Computed values

Crystal; Symmetry; System; Functional; Remark; Result; observed
In2Sr3O5Se; #123; -; PBEsol; -; "elastic stiffness constant C33 94.51 GPa; elastic stiffness constant C44 16.37 GPa; Poisson's ratio (Voigt–Reuss–Hill average) 0.359; longitudinal sound velocity v_l (polycrystalline) 4.583 km/s; polycrystalline transverse sound velocity 2.151 km/s; Debye temperature Θ_D from the average sound velocity 279.4 K"; -
Cr2MnSe4; #2; -; SCAN+rVV10; doubtful; harmonic mean of the directional hole effective masses 0.418 m_0; -
Ni2Mo3; #12; -; RPA@r2SCAN; doubtful: it includes the strain energy of another functional's geometry; enthalpy of formation 0.02 eV atom⁻¹; -
Sn2Si3Ge3; #8; -; PET-OMat-S (machine-learned potential); -; average volume per atom 25.1 A^3/atom; -
wurtzite beryllia; #186; +3.6% shear, axes [0001] and [1-100]; PET-OMAD-S (machine-learned potential); -; "Tr(κ_L)/3 at 300 K 318.8 W m-1 K-1; phonon thermal conductivity perpendicular to the c-axis at 300 K 320.0 W m-1 K-1; c-axis lattice thermal conductivity at 300 K 316.5 W m-1 K-1; average lattice thermal conductivity of the isotopically pure crystal at 300 K 324.9 W m-1 K-1"; "unstrained BeO (P63mc): thermal conductivity 209 W/(m K) (311 K), thermal conductivity 272 W/(m K) (ceramic, 300 K, 2% porosity); unstrained BeO (bromellite, P63mc): thermal conductivity 370 W/(m K) (in the basal plane)"
CaPt3Al2; P6/mmm; -; PET-OMat-S (machine-learned potential); -; enthalpy of formation -1.04 eV atom⁻¹; -
Cd4SSe2Te; #160; -; PET-OMAD-S (machine-learned potential); -; "Hill-averaged shear modulus G_H 27.15 GPa; E_VRH 71.51 GPa; elastic stiffness constant C11 97.24 GPa; elastic stiffness constant C12 44.25 GPa; elastic stiffness constant C13 51.52 GPa; elastic stiffness constant C33 96.95 GPa"; -
SnGaO3; #162; -; HSE06; -; calculated band gap 2.55 eV; -